An ordered monolayer of the amine C18H39N (R-NH2 → RNH2*, R = octadecyl) on bare Ta(110) surface (molecular coverage 4.35 nm⁻², 1 per periodic cell) was studied in optB88-vdW on rev-vdW-DF2 geometries (remark: not checked against measurements), where its reaction energy per molecule (from the uncoated surface and the gas, negative if favourable) equals -2.95 eV.
An ordered monolayer of the alcohol C18H38O (R-OH → RO* + ½ H2, R = octadecyl) on bare Co(0001) surface (molecular coverage 5.44 nm⁻², 2 per periodic cell) was studied in rev-vdW-DF2 (remark: not checked against measurements), where its reaction energy per molecule (from the uncoated surface and the gas, negative if favourable) equals -2.10 eV, its reaction energy per area (from the uncoated surface and the gas, negative if favourable) equals -11.4 eV/nm² and its work function of the uncoated surface equals 5.23 eV.
Within rev-vdW-DF2, an ordered monolayer of the sulfonic acid C10H5F17O3S (R-SO3H → RSO3* + ½ H2, R = 1H,1H,2H,2H-perfluorodecyl) on bare Cu(100) (2.63 molecules per nm², 1 per cell) (remark: not checked against measurements) is found to have a reaction energy per molecule (from the uncoated surface and the gas, negative if favourable) of -2.02 eV, a reaction energy per area (from the uncoated surface and the gas, negative if favourable) of -5.3 eV/nm² and a work function of the uncoated surface of 4.81 eV.
Within BEEF-vdW on rev-vdW-DF2 geometries, an ordered monolayer of the silanetriol C11H27NO3Si (O-H* + R-Si(OH)3 → O-Si(OH)2R* + H2O, R = 11-aminoundecyl) on α-quartz SiO2(0001) with 9.7 geminal silanols per nm² (3.25 molecules per nm², 2 per cell) (remark: not checked against measurements; the silanes aren't cross-linked) is found to have a reaction energy per molecule (from the uncoated surface and the gas, negative if favourable) of -1.04 eV.
An ordered monolayer of the amine C18H39N (R-NH2 → RNH2*, R = octadecyl) on bare Ni(111) surface (molecular coverage 3.85 nm⁻², 1 per periodic cell) was studied in r2SCAN+rVV10 on rev-vdW-DF2 geometries (remark: not checked against measurements), where its reaction energy per molecule (from the uncoated surface and the gas, negative if favourable) equals -2.35 eV and its work function of the uncoated surface equals 5.00 eV.
An ordered monolayer of the thiol C12H26S (R-SH → RS* + ½ H2, R = dodecyl) on unmodified RuAl (110) surface (molecular coverage 3.19 nm⁻², 2 per periodic cell) was studied in r2SCAN+rVV10 on rev-vdW-DF2 geometries (remark: not checked against measurements; r2SCAN+rVV10's magnetism here may be an artefact), where its reaction energy per molecule (from the uncoated surface and the gas, negative if favourable) equals -3.10 eV and its work function of the uncoated surface equals 4.81 eV.
An ordered monolayer of the aminosilane C10H16F9NSi (O-H* + R-SiMe2(NMe2) → O-SiMe2R* + HNMe2, R = 1H,1H,2H,2H-perfluorohexyl) on 4H-SiC(0001) with one OH on every top-layer Si atom (molecular coverage 3.05 nm⁻², 1 per periodic cell) was studied in optB88-vdW on rev-vdW-DF2 geometries (remark: not checked against measurements; on the hexagonally stacked one of this polytype's two terraces), where its reaction energy per molecule (from the uncoated surface and the gas, negative if favourable) equals -0.92 eV.
An ordered monolayer of the sulfonic acid C8H18O3S (R-SO3H → RSO3* + ½ H2, R = octyl) on unmodified TiN (100) surface (molecular coverage 3.74 nm⁻², 1 per periodic cell) was studied in rev-vdW-DF2 (remark: not checked against measurements), where its reaction energy per molecule (from the uncoated surface and the gas, negative if favourable) equals -3.15 eV, its reaction energy per area (from the uncoated surface and the gas, negative if favourable) equals -11.8 eV/nm² and its work function of the uncoated surface equals 3.20 eV.
An ordered monolayer of the amine C18H39N (R-NH2 → RNH2*, R = octadecyl) on bare Al(111) (4.15 molecules per nm², 2 per cell) was studied in BEEF-vdW on rev-vdW-DF2 geometries (remark: not checked against measurements; a thicker slab binds a little more weakly), where its reaction energy per molecule (from the uncoated surface and the gas, negative if favourable) equals -1.60 eV.
An ordered monolayer of the silanetriol C11H27NO3Si (O-H* + R-Si(OH)3 → O-Si(OH)2R* + H2O, R = 11-aminoundecyl) on β-Si3N4(0001) (6.0 OH/nm², 6.0 NH/nm²) (molecular coverage 2 nm⁻², 1 per periodic cell) was studied in BEEF-vdW on rev-vdW-DF2 geometries (remark: not checked against measurements; the silanes aren't cross-linked; the uncoated surface has a lower, rebuilt form), where its reaction energy per molecule (from the uncoated surface and the gas, negative if favourable) equals -1.35 eV.
An ordered monolayer of the sulfonic acid C4H10O3S (R-SO3H → RSO3* + ½ H2, R = butyl) on bare Rh(111) surface (molecular coverage 4.6 nm⁻², 2 per periodic cell) was studied in rev-vdW-DF2 (remark: not checked against measurements), where its reaction energy per molecule (from the uncoated surface and the gas, negative if favourable) equals -1.39 eV, its reaction energy per area (from the uncoated surface and the gas, negative if favourable) equals -6.4 eV/nm² and its work function of the uncoated surface equals 5.46 eV.
Within rev-vdW-DF2, an ordered monolayer of the carboxylic acid C8H8O2 (R-COOH → RCOO* + ½ H2, R = benzyl) on unmodified NiAl (110) surface (molecular coverage 3.46 nm⁻², 2 per periodic cell) (remark: not checked against measurements) is found to have a reaction energy per molecule (from the uncoated surface and the gas, negative if favourable) of -1.95 eV, a reaction energy per area (from the uncoated surface and the gas, negative if favourable) of -6.7 eV/nm² and a work function of the uncoated surface of 4.91 eV.
Within BEEF-vdW on rev-vdW-DF2 geometries, an ordered monolayer of the phosphonic acid C6H2F5O3P (R-PO(OH)2 → RPO3H* + ½ H2, R = pentafluorophenyl) on bare W(110) surface (molecular coverage 3.54 nm⁻², 2 per periodic cell) (remark: not checked against measurements) is found to have a reaction energy per molecule (from the uncoated surface and the gas, negative if favourable) of -2.58 eV and a work function of the uncoated surface of 5.07 eV.
An ordered monolayer of the phosphonic acid C4H11O3P (R-PO(OH)2 → RPO3H* + H*, R = butyl, H* on a surface anion) on unmodified MgO (100) surface (molecular coverage 4.55 nm⁻², 2 per periodic cell) was studied in BEEF-vdW on rev-vdW-DF2 geometries (remark: not checked against measurements; protons moved, so the layer isn't quite the equation's product; the molecules pull a cation off the surface, and may etch it), where its reaction energy per molecule (from the uncoated surface and the gas, negative if favourable) equals -2.38 eV.
Within optB88-vdW on rev-vdW-DF2 geometries, an ordered monolayer of the amine C4H11N (R-NH2 → RNH2*, R = butyl) on bare tetragonal SrTiO3(001), TiO2-ended (molecular coverage 4.95 nm⁻², 3 per periodic cell) (remark: not checked against measurements) is found to have a reaction energy per molecule (from the uncoated surface and the gas, negative if favourable) of -1.49 eV.
An ordered monolayer of the phosphonic acid C2H7O3P (R-PO(OH)2 → RPO3H* + ½ H2, R = ethyl) on bare Ag(111) (3.97 molecules per nm², 2 per cell) was studied in optB88-vdW on rev-vdW-DF2 geometries (remark: not checked against measurements), where its reaction energy per molecule (from the uncoated surface and the gas, negative if favourable) equals -1.44 eV.
Within r2SCAN+rVV10 on rev-vdW-DF2 geometries, an ordered monolayer of the aminosilane C10H17NSi (O-H* + R-SiMe2(NMe2) → O-SiMe2R* + HNMe2, R = phenyl) on α-Al2O3(1-102), hydroxylated with 4.1 singly coordinated (terminal) OH and 4.1 bridging OH per nm² (molecular coverage 2.05 nm⁻², 1 per periodic cell) (remark: not checked against measurements) is found to have a reaction energy per molecule (from the uncoated surface and the gas, negative if favourable) of -1.43 eV.
An ordered monolayer of the amine C18H39N (R-NH2 → RNH2*, R = octadecyl) on unmodified GaN (10-10) surface (molecular coverage 4.06 nm⁻², 2 per periodic cell) was studied in r2SCAN+rVV10 on rev-vdW-DF2 geometries (remark: not checked against measurements; protons moved, so the layer isn't quite the equation's product), where its reaction energy per molecule (from the uncoated surface and the gas, negative if favourable) equals -3.51 eV.
An ordered monolayer of the carboxylic acid C9H18O2 (R-COOH → RCOO* + ½ H2, R = octyl) on bare Pt(111) surface (molecular coverage 3.75 nm⁻², 1 per periodic cell) was studied in rev-vdW-DF2 (remark: not checked against measurements), where its reaction energy per molecule (from the uncoated surface and the gas, negative if favourable) equals -0.81 eV, its reaction energy per area (from the uncoated surface and the gas, negative if favourable) equals -3.0 eV/nm² and its work function of the uncoated surface equals 5.99 eV.
Within r2SCAN+rVV10 on rev-vdW-DF2 geometries, an ordered monolayer of the phosphonic acid C11H25O4P (R-PO(OH)2 → RPO3H* + ½ H2, R = 11-hydroxyundecyl) on bare Ir(111) (5.24 molecules per nm², 1 per cell) (remark: not checked against measurements; a thicker slab probably binds a little more strongly) is found to have a reaction energy per molecule (from the uncoated surface and the gas, negative if favourable) of -2.39 eV.
An ordered monolayer of the thiol C8H18S (R-SH → RS* + ½ H2, R = octyl) on bare Re(0001) (5.08 molecules per nm², 1 per cell) was studied in rev-vdW-DF2 (remark: not checked against measurements), where its reaction energy per molecule (from the uncoated surface and the gas, negative if favourable) equals -2.53 eV, its reaction energy per area (from the uncoated surface and the gas, negative if favourable) equals -12.9 eV/nm² and its work function of the uncoated surface equals 5.26 eV.
An ordered monolayer of the amine C6H7N (R-NH2 → RNH2*, R = phenyl) on bare β-Mo2N(001) (molecular coverage 3.69 nm⁻², 2 per periodic cell) was studied in r2SCAN+rVV10 on rev-vdW-DF2 geometries (remark: not checked against measurements; r2SCAN+rVV10's magnetism here may be an artefact; the uncoated surface has a lower, rebuilt form; a ring has leant over, and binds through its carbons), where its reaction energy per molecule (from the uncoated surface and the gas, negative if favourable) equals -1.84 eV.
An ordered monolayer of the thiol C6H6S (R-SH → RS* + ½ H2, R = phenyl) on bare Pd(111) surface (molecular coverage 5.09 nm⁻², 2 per periodic cell) was studied in r2SCAN+rVV10 on rev-vdW-DF2 geometries (remark: not checked against measurements; r2SCAN+rVV10's magnetism here may be an artefact), where its reaction energy per molecule (from the uncoated surface and the gas, negative if favourable) equals -1.88 eV and its work function of the uncoated surface equals 5.35 eV.
Within BEEF-vdW on rev-vdW-DF2 geometries, an ordered monolayer of the sulfonic acid C6H6O3S (R-SO3H → RSO3* + H*, R = phenyl, H* on a surface anion) on clean wz-ZnO(10-10) surface (molecular coverage 3.98 nm⁻², 2 per periodic cell) (remark: not checked against measurements) is found to have a reaction energy per molecule (from the uncoated surface and the gas, negative if favourable) of -2.41 eV.